Q: What does r2SCAN+rVV10 give for NH3 adsorbed on fluorinated bixbyite Y2O3(111) with 3.1 bridging F per nm² (coverage 0.52 per nm², intact)?
A: The shortest N(adsorbate)-Y(surface) bond length is 2.54 Å, the closest H···F hydrogen-bonding contact, adsorbate N-H as donor is 1.94 Å and the largest change in d(N–H) from the free to the adsorbed molecule is 0.010 Å.